Calculated properties

- Re adatom on free-standing 1H-WSe$_{2}$ monolayer with a W monovacancy, adatom binding site reached from the lower side: r2SCAN+rVV10 net atomic charge of Re from Bader analysis 0.71 e, Hirshfeld-partitioned spin magnetization on Re 0.43 μ_B, net magnetic moment (spin) 1 μ_B, nearest-neighbor Re–Se distance 2.48 Å, nearest-neighbor Re–W distance 3.17 Å
- clean tungsten (110) surface, reaction Mo(C6H6)2 → C12H11Mo* + H* (by C-H scission) at a full inhibitor layer of bis(dimethylamino)dimethylsilane (bound by SiMe2(NMe2)2 → SiC4H12N* + C2H6N*; 1.3 per nm²), less one molecule per cell,, supercell area 1.48 nm², p$_{gas}$ = 10 Pa: transition-state theory on r2SCAN+rVV10 (remark: not checked against measurements; a structure isn't fully relaxed; with estimated vibrations) log10 of the fraction of impinging molecules that react at 250 °C 0.0
- an O vacancy holding one H in amorphous In-Zn oxide (In:Zn = 5:1), mean over 5 sites with 3 In around the site: hybrid DFT (HSE06) (remark: a learned potential made the glass; not checked against measurements; in r2SCAN it would probably ionise first at some sites) minimum barrier for a single hop converting M–H to hydroxyl, q = +1 0.96 eV
- Si3N4 [P63/m], β-Si3N4-type structure, in compression along [2-1-10], other stresses relaxed: DFT (r2SCAN) (remark: the structure may change to another form before the highest stress; past the peak, where the crystal may have given way) true stress in compression at 26% strain 25.5 GPa
- non-crystalline TiO$_{2}$, reaction Ti-O + NH3 → Ti-NH2 + H-O of one molecule with one Ti-O bond, attack at the Ti of one TiO5 unit, 1.82 Å bond taken as typical, leaving O shared by 2 Ti with a bridging angle of 146°: transition-state theory on r2SCAN+rVV10 (remark: not checked against measurements; a learned potential made the glass; other bonds change too; may be several orders of magnitude too high; the search is unsure in glasses with a metal; the attacked bond doesn't fully break; no tunnelling or back reaction) base-10 logarithm of the unimolecular rate constant in s⁻¹ for reaction of the pre-reactive complex at 25 °C -3.5, log₁₀ of the pseudo-first-order rate constant per bond in s⁻¹, in equilibrium with gas at 1 bar and 25 °C -31.7
- AlNi [Pm$\bar{3}$m], freestanding 1.82-nm-thick (110)-oriented thin film, slab of 9 atomic layers, ordered F adlayer (8.6 atoms/nm²) on the top surface: PBEsol on rescaled r2SCAN geometries (remark: not checked against measurements) E$_{ads}$ per F atom (vs. ½ F$_{2}$, negative = exothermic, ZPE excluded) -3.70 eV
- CO on Al-terminated theta-CuAl$_{2}$(001), 1.46 nm² of surface per periodic cell: optB88-vdW//rev-vdW-DF2 (remark: not checked against measurements; the surface itself rearranges; at best metastable in rev-vdW-DF2; lies above a mixture of thinner and denser layers in rev-vdW-DF2) coverage-averaged adsorption energy at 8.2/nm², per adsorbate, negative when stable -0.92 eV, coverage-averaged adsorption energy at 13.7/nm², per adsorbate, negative when stable -0.63 eV
- the gas-phase reaction Mo((CH3)3CN)2Cl2 → Mo((CH3)3CN)(NH)Cl2 + CH3C(CH2)CH3: PBE0-D3(BJ) (remark: the same calculation in ωB97M-V missed its lab check on main-group barriers) activation enthalpy ΔH‡ at 298 K, one step 239.2 kJ mol⁻¹, ΔS‡(298 K, 1 bar), single step 24 J/(mol K)
- H$_{2}$ on Mo(110) precovered with 0.5 ML O in threefold hollow sites, (2×1) cell, coverage 0.89 × 10¹⁴ cm⁻², molecular state: r2SCAN+rVV10 shortest bond from adsorbate H to surface Mo 1.91 Å, largest H-H bond length change, adsorbed minus free molecule 0.112 Å
- Ru_2/β-Mo$_{2}$N(001) (bare surface), lowest total energy among the structures sampled, no cluster-surface reaction: r2SCAN+rVV10 (remark: this method missed its lab check; rests on an intact structure that is metastable against reacting with the surface; the slab's magnetism may be an artefact) energy gain per atom on clustering of isolated adatoms (positive if clustering is favourable) -0.07 eV, dissociation energy for loss of one atom as an isolated adatom -0.15 eV, formation energy per metal atom (reference: bulk metal) 1.70 eV, cluster binding energy per atom with respect to atoms in vacuum (> 0 if bound) 4.97 eV
- bare NiSi(010), in the setting Pnma, whose b is the shortest axis, Cl atom (bonded to Mo, and to Si of the surface; one of 2 alike) of intact adsorbed MoCl5, coverage 0.89 per nm²: r2SCAN ΔSCF on r2SCAN+rVV10 geometries (remark: its lab check passed, but had no case like this; the thin slab distorts; the surface is metastable, as it has a lower form; partly dissociated, with a bond stretched by over 18%; at best metastable, as a reacted form is lower) binding energy of the Cl 2p3/2 photoemission line (zero at the Fermi level, calibrated using one measured line) 199.04 eV
- bare TiN(100) surface, reaction phenol → C6H5O* + H* (by C-H scission, on the surface's metal atoms), cell footprint 1.16 nm²: r2SCAN+rVV10 (remark: not checked against measurements) E(adsorbed products) − E(separated reactants), with the surface annealed -0.45 eV
- TaH$_{2}$Cl$_{2}$ + Cl⁻ channel of DEA to gaseous TaH$_{2}$Cl$_{3}$: CCSD(T)//ωB97X-D3(BJ) (remark: not checked against measurements) thermodynamic threshold energy at 0 K 0.62 eV
- w-GaN:Gd with Gd at 8.33% of cation sites, biaxially strained (+1%) (0001) film, single Ga$_{44}$Gd$_{4}$N$_{48}$ SQS, coherent polarization reversal through the layered hexagonal phase: DFT-PBEsol (remark: not checked against measurements) activation barrier for ferroelectric switching 442.0 meV per formula unit, reaction energy of polarization switching, E$_{final}$ − E$_{initial}$, without dopant rearrangement 0.4 meV per formula unit
- amorphous In-Ga-Zn oxide (In:Ga:Zn = 1:2:1), O atom (neighbours Ga at 1.92 Å (which has 5 O), Zn at 1.92 Å (4 O), Zn at 1.95 Å (4 O), In at 2.41 Å (6 O)), defect-free, quenched sample 4, 1 eV broadening, energy scale calibrated to ZnO's measured peak: r2SCAN with half a core hole (remark: such values missed their lab check; a learned potential made the glass) X-ray absorption onset E$_{onset}$ at the O K edge (0.25 Mb criterion) 532.14 eV, E$_{centroid}$ (O K-edge XAS, 528–548 eV) 539.44 eV, O K-edge XAS peak position (1st of 3 peaks) 534.9 eV, hν at the 2nd of 3 O K-edge absorption maxima 538.5 eV, photon energy at the 3rd of 3 O K-edge absorption maxima 541.8 eV
- Ni$_{2}$Si(102) slab [Pnma], outer planes as cut: Ni/Si/Si/Si at depths of 0.0/0.2/0.3/0.4 Å, axes: 5.0 × 3.7 × 7.0 Å: RPBE//rev-vdW-DF2 (remark: not checked against measurements) vacuum work function 4.60 eV; vs observed: Ni2Si (Pnma): work function 4.94 eV